Simulation summary

[PBEsol ΔSCF on r²SCAN+rVV10 geometries] amorphous Si2N2O with 1.7 NH2, 3.4 OH and 3.4 NH per nm², O atom (in C5HF6O2, which has no bond to the surface; bonded to C; accepting an H bond from O; one of 2 alike) of reacted hexafluoroacetylacetone (enol) (split into C5HF6O2 (with no bond to the surface) and H (on N)), coverage 0.85 per nm² (remark: not checked against measurements; one small patch, and a learned potential made the glass; the surface is metastable, as it has a lower form; other products may be lower): core-level O 1s binding-energy shift (relative to O bonded to C in gaseous Hhfac) = -2.97 eV
[ωB97M-V//ωB97X-D3(BJ)] gas-phase dissociative ionization e⁻ + SeH(vinyl) → SeH + C2H3⁺ + 2 e⁻ (remark: not checked against measurements): 0 K thermochemical threshold energy = 11.51 eV